According to PBEsol, the (010) face of Sc$_{5}$AlN$_{6}$ (space group Cmmm, No. 65) (6.6 Å thick) has an electron affinity of 2.83 eV.

According to r2SCAN, the (010) surface of NaMn3O6 (space group C2/m) (4.2 Å film) has an electron affinity of 5.31 eV.